Formula, Theory, Remark, Nearest-neighbor W distance at the saddle point of the minimum-barrier hop [Å], "Adatom height at the transition state of the easiest hop, relative to the clean surface's outermost atom [Å]", Bader charge at the saddle point for the most favorable hop [e], Hirshfeld spin moment (absolute value) of the diffusing adatom at the top of the lowest hopping barrier [Bohr magnetons]
a single Au adatom on W(110) under 3% of biaxial tension, r²SCAN+rVV10, -, 2.62, 2.16, -0.54, 0.00
single osmium adatom on the clean (001) face of tetragonal W₂N isostructural with β-Mo₂N, rev-vdW-DF2, "the surface is metastable, as it has a lower form", 2.36, 1.59, -0.48, 0.00